Within r²SCAN on HSE06 geometries, a nearest-neighbor Be_Si–Ga_Si pair in 4H-SiC (4H polytype, charge 0, spin 1/2, on the hexagonal site of Si and the hexagonal site of Si, about C1 symmetry, nucleus: Si with 4 C at 1.85 to 1.91 Å, 1.87 Å from the atom with the most spin) (remark: not fully relaxed; probably depends on the cell's size) is found to have a Voronoi spin population of the atom of 0.002 electrons.
Within DD-PBE0 on HSE06 geometries, the point defect Irᵢ in corundum (Al₂O₃) (charge +2, spin 1/2, about Ci symmetry, nucleus: Al with 6 O at 1.78 to 2.15 Å, 2.29 Å from the atom with the most spin, mean of 2 alike) is found to have a quadrupole coupling constant CQ(²⁷Al) of -4.20 MHz and a Voronoi spin population of the atom of -0.004 electrons.
Within DFT (r2SCAN), an In atom (bonded to 5 O; to 6 O without the defect; 3.97 Å from the defect) at an O vacancy holding two H (charge 0; as two H on metals; the missing O was bonded to 1 In, 2 Ga and 1 Zn; nearest metals Ga at 2.0 Å, Ga at 2.2 Å, In at 2.3 Å, Zn at 2.8 Å and Ga at 3.4 Å) in In-Ga-Zn oxide (amorphous, 2:3:1 metal atomic ratio) (remark: such values missed their lab check, which had only other elements; a learned potential made the glass; the sign means little, as η is near 1) is found to have a C_Q(¹¹⁵In) of 295 MHz and a quadrupolar asymmetry parameter ηQ of 0.92.
Within r²SCAN+rVV10//rev-vdW-DF2, the reaction Mo(CH2CHCH2)Cp(CO)2* → Mo(CH2CHCH2)(CO)2* + (Cp)* on Mo(110) precovered with 11.4 O per nm² (1.75 nm² cell) (remark: the same calculation in rev-vdW-DF2 missed its lab check on clean surfaces' barriers; the layer has a lower arrangement that the search missed; the layer rearranges into a higher form than its reference, and a lower one may exist; a lower path may have been missed; only an estimate, as no saddle converged; DFT didn't follow the whole path) is found to have an ETS relative to the gas-phase reactant of 1.32 eV.
Within DFT (r2SCAN), a Ga atom (neighbours O at 1.88, 1.95, 2.03 and 2.11 Å; H at 1.55 Å; nearest metal Ga at 3.03 Å; 1.55 Å from the defect) at interstitial H (charge -1; as H on metal; nearest metals Ga at 1.6 Å, Ga at 2.7 Å, Ga at 3.2 Å, Ga at 3.2 Å and Zn at 3.4 Å) in amorphous Ga-Zn oxide (Ga:Zn = 5:1) (remark: not checked against measurements; a learned potential made the glass; usually not the lowest form at this charge; includes a lasting rearrangement of the glass; without the cell's charged background, about 0.2 eV higher per unit of positive charge; with the core hole its sign may differ) is found to have an initial-state contribution to the Ga 1s binding energy shift from the average over Ga atoms in the defect-free film of -0.50 eV and a defect-induced initial-state shift in the Ga 1s binding energy of the same atom of -0.45 eV.
Within r²SCAN with semicore states, an O atom (bonded to 1 In, 1 Ga and 2 Zn at 1.94 to 2.11 Å) in amorphous In-Ga-Zn oxide (In:Ga:Zn = 4:1:1) (defect-free, quenched sample 6) (remark: such values missed their lab check; a learned potential made the glass; the sign means little, as η is near 1) is found to have a C_Q (e²qQ/h) of ¹⁷O of 1.55 MHz.
Within hybrid DFT (HSE06), Ca on Y's site in cubic Y2O3 (Ia-3) (on the Y site with 6 O neighbours at a mean 2.28 Å, net spin 1 μB at charge 0 and 0 μB at charge -1) (remark: the same atoms are lower as another defect; such values missed their lab check) is found to have an energy of the effective phonon mode at charge 0, 1D configuration coordinate for the 0/-1 transition of 29 meV, a ΔE_rel at q = -1, initial geometry q = 0 of 1.26 eV, a Huang–Rhys factor for lattice relaxation after the charge-state change 0 → -1, evaluated in charge state -1 of 31, an energy of the effective phonon mode at charge -1, 1D configuration coordinate for the 0/-1 transition of 35 meV and a PL FWHM (0 K, electron capture, initial charge 0) of 0.56 eV.
Within HISS, interstitial H near the interface of amorphous Al2O3 on bixbyite In2O3(001) (1.2 Å into the amorphous Al2O3 from interface 1, bonded to 1 O at charge +1, bonded to 2 In at charge -1) (remark: one site in one model; its depth differs with its charge; the same calculation in HSE06 missed its lab check) is found to have an effective correlation energy U (negative for negative-U behavior), charge state 0 of -4.19 eV.
An O atom (neighbours In at 2.11 Å (which has 5 O), In at 2.23 Å (5 O), In at 2.30 Å (6 O), In at 2.31 Å (6 O); 2.41 Å from the defect) at interstitial H (charge -1; as H on metal; nearest metals In at 1.9 Å, In at 2.0 Å, In at 2.8 Å, Zn at 3.0 Å and In at 3.2 Å) in amorphous InZnO_x (In/Zn = 5/1) was studied in LAK on r²SCAN geometries (remark: such values missed their lab check; a learned potential made the glass; usually not the lowest form at this charge; includes a lasting rearrangement of the glass), where its C_Q (e²qQ/h) of ¹⁷O equals -4.06 MHz and its quadrupolar asymmetry parameter ηQ equals 0.44.
Within ωB97M-V//ωB97X-D3(BJ), the gas-phase dissociation Sc(iPr)Cl2⁻ (rearranged) → ScCl2 + iPr⁻ (remark: not checked against measurements; unsure, as CCSD(T) disagrees) is found to have a dissociation energy (T = 0 K) of 4.14 eV.
The reaction O-H* + O-Sn(NMe2)3* → (O)2Sn(NMe2)2* + HNMe2 (later ligand exchange; following O-H* + Sn(NMe2)4 → O-Sn(NMe2)3* + HNMe2; the grafted Sn is bonded to two O of the surface) on hydroxylated monoclinic HfO2(-111), with 2.3 terminal OH and 2.3 bridging OH per nm² (1.31 nm² cell) was studied in transition-state theory on r²SCAN+rVV10 (remark: this method missed its lab check on barriers; the products lie above the transition state), where its log10 of k in 1/s for the activated step at a temperature of 100 °C equals -2.0, its log10 of k in 1/s for the activated step at a temperature of 200 °C equals 1.0, its log10 of k in 1/s for the activated step at a temperature of 300 °C equals 3.0 and its log10 of k in 1/s for the activated step at a temperature of 400 °C equals 4.4.
The reaction Hf-O + CH3OH → Hf-OCH3 + H-O of one molecule with one Hf-O bond in amorphous HfSiO4 (at one 2.11 Å bond picked as typical, with the attacked Hf bonded to 6 O, and the leaving O to 1 Si and 2 Hf at angles of 92° and 135° to the bond) was studied in r²SCAN+rVV10 (remark: this method missed its lab check on reaction energies; a learned potential made the glass; other bonds change too; the search is unsure in glasses with a metal; the attacked bond doesn't fully break), where its reaction Gibbs energy at 25 °C and 1 bar partial pressure of each gas equals 1.95 eV, its reaction Gibbs energy at 400 °C and 1 bar partial pressure of each gas equals 2.73 eV and its reaction Gibbs energy at 900 °C and 1 bar partial pressure of each gas equals 3.73 eV.
Within hybrid DFT (HSE06), interstitial H near the interface of orthorhombic Hf0.5Zr0.5O2(100) on amorphous SiO2 (6.4 Å into the amorphous SiO2 from interface 1, bonded to 1 O at charge +1, bonded to 1 Si at charge -1) (remark: one site in one model; a metastable level; the H stays a proton, with its electrons on the stack's own atoms; its depth differs with its charge; this method missed its lab check) is found to have an Et − EV (0/-1, o-Hf₀.₅Zr₀.₅O₂) of 3.80 eV, a thermodynamic (0/-1) charge-state transition level below the CB minimum of orthorhombic-phase Hf₀.₅Zr₀.₅O₂ of 1.76 eV, an Et − Ev (0/-1), a-SiO₂ of 4.22 eV and an E_CBM(a-SiO₂) − ε(0/-1) of 3.25 eV.
Within rev-vdW-DF2, an ordered monolayer of the thiol C18H38S (R-SH → RS* + ½ H2, R = octadecyl) on clean Cu(110) (molecular coverage 5.58 nm⁻², 1 per periodic cell) (remark: not checked against measurements; without the metal adatoms that real thiolates bind; a thicker slab binds a little more weakly) is found to have a reaction energy per molecule relative to the uncoated surface and gas-phase molecules (negative = favorable) of -2.83 eV and a ΔE_rxn per unit area (vs uncoated surface + gas, negative if exothermic) of -15.8 eV/nm².
Within rev-vdW-DF2, a bilayer of HfSSe (Se-Hf-S from the bottom) on HfSe2 in AbC CaB stacking (sites lettered from the bottom, anions in capitals, strained to a common lattice) (remark: not checked against measurements) is found to have an electrostatic potential offset between vacuum plateaus (top minus bottom) of 47.8 mV.
Within optB88-vdW//rev-vdW-DF2, CH3 adsorbed on Si-terminated NbSi2(10-12) precovered with 9.8 Si per nm² (1.53 nm² cell) (remark: the same calculation in rev-vdW-DF2 missed its lab check on clean surfaces) is found to have an adsorption energy (negative values indicate binding) of -2.77 eV and a change in E_ads with respect to the pristine surface (positive = less strongly bound) of -0.29 eV.
Interstitial B in Mg3CdTe4 (P-43m) (an ordered alloy) was studied in r²SCAN+rVV10 with HSE06 band edges (remark: a lower state may be missing; spin-orbit coupling matters here, and is left out; the host's gap may be too narrow), where its transition level ε(+/0) measured from the VBM equals 1.66 eV, its transition level ε(+/0) measured down from the CBM equals 1.09 eV, its transition level ε(0/-) measured from the VBM equals 2.21 eV and its transition level ε(0/-) measured down from the CBM equals 0.54 eV.
Within PBEsol on HSE06 geometries, a nearest-neighbor Al_Zr–La_Hf pair in ZrHfO₄ (Pc, #7) (polar orthorhombic phase, Hf and Zr in alternate (001) planes, charge -1, spin 1/2, about C1 symmetry, nucleus: La with 8 O at 2.32 to 2.77 Å, part of the defect, 2.49 Å from the atom with the most spin) (remark: this charge is never the stable one) is found to have a Voronoi spin population of the atom of 0.015 electrons.
The band of the skeletal bend at CH bonded to two C and Ru (mixed with the antisymmetric Ru-C stretch of CH bonded to two C and Ru; the lower in wavenumber of 2 such; 2 modes per cell) at the reacting site after the step RuCp2 → Ru(C5H5)* + C5H5* on clean Al(111) (simulation cell of 1.1 nm²) was studied in rev-vdW-DF2 (remark: not checked against measurements; the product may have lower forms), where its IR band intensity per simulation cell (electric field along the surface normal) equals 0.0 km/mol.
Within harmonic transition-state theory on optB88-vdW//rev-vdW-DF2, H transfer to the surface (Si₂H₆* → SiH₃SiH₂* + H*) on the Si-terminated CoSi₂(111) slab with a preadsorbed Co layer of 5.4 atoms nm⁻² (A = 1.12 nm²) (remark: the same calculation in rev-vdW-DF2 missed its lab check on clean surfaces' barriers; no saddle was found on the path; may be too fast, as any rise to the separated fragments isn't counted; a reactant or product has no intact minimum) is found to have a 300 °C reverse rate constant per site at unit coverages, log10(k/s⁻¹) of 9.8.
Si3H8 adsorbed on Ru/Si-terminated CsCl-type RuSi(110) precovered with 3.1 PF3 per nm² (0.97 nm² cell) was studied in rev-vdW-DF2 (remark: an adsorbate has partly split; it may split as it lands), where its minimum bond length from adsorbed-species silicon to surface ruthenium equals 2.43 Å, its shortest bond from adsorbate Si to surface Si equals 2.89 Å, its minimum bond length from adsorbed-species hydrogen to surface ruthenium equals 1.72 Å, its longest intra-adsorbate Si-H bond length equals 1.68 Å and its longest Si–Si bond in the adsorbed species equals 2.82 Å.
CH2C adsorbed on Ir(100) was studied in rev-vdW-DF2, where its minimum bond length from adsorbed-species carbon to surface iridium equals 2.15 Å, its length of the C–C bond in the adsorbed state equals 1.43 Å and its r(C–H) within the adsorbate equals 1.09 Å.
A nearest-neighbor Cd_Ga–O_P pair in zinc-blende GaP (charge -1, spin 1/2, about C3v symmetry, nucleus: O with 3 Ga at 2.05 Å and 1 Cd at 2.43 Å, part of the defect, 2.05 Å from the atom with the most spin) was studied in DD-PBE0 on HSE06 geometries (remark: this charge is never the stable one; probably depends on the cell's size), where its ¹⁷O Fermi contact term equals -386 MHz, its electron–nuclear dipolar coupling constant T for ¹⁷O (A∥ = A_iso + 2T) equals -1.11 MHz, its electric quadrupole interaction constant eQV_zz/h of O-17 equals 3.74 MHz and its Voronoi spin population of the atom equals 0.085 electrons.
Within HSE06 on r²SCAN+rVV10 geometries, Sc,W-codoped polar orthorhombic ZrO₂ (Pca2₁) with 6.25% Sc and 3.12% W on the cation sites (unstressed, one Zr₂₉Sc₂WO₆₄ SQS, +P to −P along the lowest unconstrained path located, 32 f.u. switched) is found to have a theoretical bandgap (at the transition state) of 4.4 eV.